crystal, space group, system, functional, remark, wavenumber of the lowest-lying optical phonon at the Brillouin zone centre (negative if imaginary) [cm^-1]
AgIrS2, P-3m1, -, r2SCAN+D3(BJ), -, 18.12
HfPtSSe3, "Pm, monoclinic", -, rVV10, -, 62.03
C20H18F2N2O4, P-1, -, rVV10, -, 43.19
Au2InSn4, "R-3m, rhombohedral", -, PET-OMAD-S (machine-learned potential), -, 26.01
SrPd2GaAl, "I-4m2, tetragonal", -, MACE-MPA-0 (machine-learned potential), -, 82.42
As6S2Te7, C2/m, -, MACE-MPA-0+D3(BJ) (machine-learned potential), -, -86.23
Sn2Zn3Se3Te2, "R-3m, rhombohedral", -, PET-MAD-S 1.6 (machine-learned potential), -, -31.67
Ru2CoPt4Ti, "P4/mmm, tetragonal", -, HSE06, not the ground state; doubtful, 89.34
C26H10F4S4, "P21/c, monoclinic", at 1 gigapascals, rVV10, -, 23.59
Zr4C2NO, R-3m, -, SevenNet-l3i5 (machine-learned potential), -, 82.16
W2Ru5Cu, Amm2, -, PBEsol, -, 99.98
Sc6Co2Ru3, "Immm, orthorhombic", -, SevenNet-l3i5 (machine-learned potential), -, 55.44